hybrid DFT (HSE06) gives electrons trapped by the film itself in amorphous Zr2Al2O7 (remark: this method failed its lab check; a learned potential made the glass) a standard deviation over sites of the transition level above valence band (0/-1) of 0.18 eV, a standard deviation over sites of the transition level above valence band (-1/-2) of 0.28 eV and a standard deviation over sites of the transition level above valence band (0/-2) of 0.11 eV.

hybrid DFT (HSE06) predicts that a C interstitial in Al<sub>2</sub>MgO<sub>4</sub> glass (remark: this method failed its lab check; a learned potential made the glass) has a standard deviation over sites of the transition level above valence band (+3/+2) of 0.41 eV, a standard deviation over sites of the transition level above valence band (+2/+1) of 0.35 eV, a standard deviation over sites of the transition level above valence band (+1/0) of 0.54 eV, a standard deviation over sites of the transition level above valence band (0/-1) of 0.24 eV, a standard deviation over sites of the transition level above valence band (-1/-2) of 0.65 eV and a standard deviation over sites of the transition level above valence band (-2/-3) of 0.54 eV.

hybrid DFT (HSE06) predicts that Zn replacing Ga in Ga<sub>2</sub>O<sub>3</sub> glass (remark: this method failed its lab check; a learned potential made the glass) has a standard deviation over sites of the transition level above valence band (0/-1) of 0.17 eV.

hybrid DFT (HSE06) gives a F interstitial in ZnSnO<sub>3</sub> glass (remark: this method failed its lab check; a learned potential made the glass; the carrier often lies away from the defect) a standard deviation over sites of the transition level above valence band (0/-1) of 0.16 eV.

hybrid DFT (HSE06) predicts that Ni replacing Al in AlN glass (remark: this method failed its lab check in oxides; a learned potential made the glass; the carrier often lies away from the defect) has a standard deviation over sites of the transition level above valence band (+1/0) of 0.33 eV and a standard deviation over sites of the transition level above valence band (+1/-1) of 0.18 eV.

hybrid DFT (HSE06) gives Eu replacing Al in Al<sub>2</sub>O<sub>3</sub> glass (remark: this method failed its lab check; a learned potential made the glass) a standard deviation over sites of the transition level above valence band (0/-1) of 0.22 eV.

hybrid DFT (HSE06) gives an O interstitial in TiO<sub>2</sub> glass (remark: this method failed its lab check; a learned potential made the glass) a standard deviation over sites of the transition level above valence band (+1/0) of 0.26 eV, a standard deviation over sites of the transition level above valence band (0/-1) of 0.24 eV, a standard deviation over sites of the transition level above valence band (-1/-2) of 0.93 eV and a standard deviation over sites of the transition level above valence band (0/-2) of 0.46 eV.

hybrid DFT (HSE06) gives Sc replacing Hf in HfO<sub>2</sub> glass (remark: this method failed its lab check; a learned potential made the glass) a standard deviation over sites of the transition level above valence band (0/-1) of 0.20 eV.